Simulation summary

| Formula | Space group | Case | Theory | Remark | ΔEf [eV atom⁻¹] |
|---|---|---|---|---|---|
| Cr1 F3 O3 V2 | No. 4 | - | PBE+U | - | -2.76 |
| S2 Se2 Sn1 W1 | No. 156 | - | PET-MAD-S 1.6 (machine-learned potential) | doubtful: it includes the strain energy of another functional's geometry | -0.37 |
| Hf2ZrTiO8 | P-42m | - | DFT (LDA) | doubtful: it includes the strain energy of another functional's geometry | -3.80 |
| ScNb2VB4 | P1 | P1 order with 50% unlike pairs | vdW-DF-cx | doubtful: it includes the strain energy of another functional's geometry | -0.72 |
| Cd1 Cs1 Sb1 | No. 129 | - | WC | - | -0.41 |
| ordered TiS1.5Se0.5 | No. 156 | - | PBE+D3(BJ) | - | -1.21 |
| Ag1 Ni1 Sn8 | No. 21 | - | DFT-PBEsol | - | -0.10 |
| Al1 C1 N2 Nb2 | No. 107 | - | MS2 | doubtful: it includes the strain energy of another functional's geometry | -0.89 |
| Nb1 O6 Ti2 | No. 164 | - | DFT-r2SCAN | doubtful: it includes the strain energy of another functional's geometry | -2.92 |
| pyrite-type ZnSe2 | - | - | PET-OMat-S (machine-learned potential) | - | -0.33 |
| C1 N3 Ta1 W3 | No. 8 | - | MS2 | doubtful: it includes the strain energy of another functional's geometry | 0.01 |
| O9 Pb3 Ti1 Zr2 | No. 6 | - | DFT-PBEsol | - | -2.50 |
| In1 O6 V3 | No. 146 | - | DFT-PBE | - | -1.90 |
| Al3PAsSb | P3m1 | - | PET-OMAD-S (machine-learned potential) | - | -0.32 |
| As1 Cl9 Cs3 Sb1 | No. 156 | - | DFT-PBE | - | -1.42 |
| WMoN2 | P3m1 | - | DFT (LDA) | doubtful: it includes the strain energy of another functional's geometry | -0.65 |
| ordered PdGe0.5Si0.5 | No. 11 | - | DFT-r2SCAN | doubtful: it includes the strain energy of another functional's geometry | -0.47 |
| ordered Mg0.4Hg0.6O | No. 44 | - | SevenNet-l3i5 (machine-learned potential) | - | -1.12 |
| ordered Cd0.25Zn0.75O | No. 156 | - | DFT-PBEsol | doubtful: it includes the strain energy of another functional's geometry | -1.30 |
| KMnAs3O9 | P-6c2 | - | PBE+U | - | -1.84 |
| ordered AlSe0.5S0.5 | No. 156 | - | DFT (LDA) | - | -0.81 |
| Al8 Cu4 La1 | No. 139 | - | DFT-PBE | - | -0.31 |
| HgBe3S3Se | P3m1 | - | PET-OMat-S (machine-learned potential) | - | -0.67 |
| Bi1 Ge2 S5 Sb1 | No. 156 | - | DFT-PBE | doubtful: it includes the strain energy of another functional's geometry | -0.25 |